HfNbCN [P4/mmm] was studied in MACE-MPA-0 (machine-learned potential), where its heat of formation equals -1.20 eV/atom.